First-principles data

When Cd2SSe (space group P3m1) is calculated with PBE+D3, the volume is 26.7 Å³/atom.